First-principles data

Within LDA, rhombohedral CaSnTe$_2$ [R-3m, No. 166] is found to have an atomic volume of 31 Å³ per atom. cubic YCd$_5$ [F-43m, No. 216] was studied in HSE06, where its E$_f$ equals -0.1 eV per atom. Within PET-OMat-S (machine-learned potential), tetragonal LaCu$_2$HgSi [I4mm, No. 107] is found to have a B$_0$ of 86 GPa. tetragonal Hf$_2$GaAs$_3$ [P-4m2, No. 115] was studied in PBEsol (remark: without LO-TO splitting), where its highest Γ-point phonon frequency equals 223 cm^-1. Zn3CdSe4 [P-43m] was studied in HSE06 (remark: doubtful: it includes the strain energy of another functional's geometry), where its ZnSe–CdSe mixing energy (F-43m endmembers as reference) equals 12.10 meV per atom. Within r²SCAN-L, rhombohedral Hf$_2$InN [R3m, No. 160] is found to have an E$_f$ of -1.1 eV per atom. Within PET-MAD-S 1.6 (machine-learned potential), tetragonal Li$_2$O [P4$_2$/mnm, No. 136] (-1.5% uniaxial strain along [100]) is found to have a strain energy E$_s$ of 0.264 meV per atom and an axial stress under uniaxial loading (tensile positive) of -0.418 GPa. hexagonal Ni$_2$Si [P-62m, No. 189] was studied in PBEsol+DMFT, where its maximum dynamically screened moment of a d shell in the paramagnetic state equals 0.035 μB, its max. instantaneous d moment equals 0.976 μB and its QP mass enhancement equals 1.233. hexagonal RbBrF$_2$ [P6$_3$/mmc, No. 194] (-2% biaxial strain in the (0001) plane) was studied in r2SCAN, where its strain energy E$_s$ equals 1.267 meV per atom and its mean in-plane stress σ$_∥$ (positive = tensile) equals -0.375 GPa. Within PBEsol, SnSe [P21/m] (at 1.5 GPa) is found to have a unit-cell edge length a of 5.786 Å, a b-axis length of 4.076 Å, a c lattice constant of 9.473 Å, a volumetric mass density of 5.957 g/cm³, an average distance from each atom to its closest neighbor of 2.779 Å and a first-shell ⟨d⟩ at the Sn site of 2.893 Å. Experimentally, SnSe (Pnma) at ambient pressure has a density of 6.18 g/cm³ (theoretical (fully dense) density). Within BLYP, orthorhombic TaAl$_2$ [Cmmm, No. 65] is found to have a lowest zone-centre optic mode frequency (negative when imaginary) of 102.9 cm^-1. α′-Ag3In [Pm-3m] (-0.5% uniaxial strain along [111]) was studied in AM05, where its DOS within ~0.2 eV of E$_F$ equals 0.294 states/eV per atom and its ⟨v$_F$⟩ equals 12.23 10⁵ m/s. Within r2SCAN, orthorhombic Sn$_2$Si$_2$CGe$_3$ [Amm2, No. 38] (-3% uniaxial strain along [001]) is found to have an atomic volume of 21 Å³ per atom. Ga4PAsSb2 [Pmm2] was studied in SevenNet-l3i5 (machine-learned potential), where its E$_f$ equals -0.2 eV per atom. elpasolite-type Cs$_2$NaAlF$_6$ was studied in DD-r²SCANH, where its computed minimum vertical band gap equals 12.58 eV. Within LDA, tetragonal ordered Mg$_{0.5}$Cd$_{0.5}$Se [P-4m2, No. 115] (-3.6% biaxial strain in the (001) plane) is found to have an atomic volume of 26 Å³ per atom.